Computed values

## reduced-density amorphous InGaZnO4 (ρ = 4.75 g cm⁻³), O atom (bonded to 4 Zn; 2.58 Å from the defect) at an O vacancy holding two H (charge 0; as two H on metals; the missing O was bonded to 2 In and 1 Zn; nearest metals In at 2.1 Å, In at 2.5 Å, Zn at 2.5 Å, Zn at 2.6 Å and Zn at 3.7 Å)
HSE06 on r2SCAN geometries results
remark: such values missed their lab check; a learned potential made the glass
¹⁷O quadrupolar coupling constant C_Q: 1.96 MHz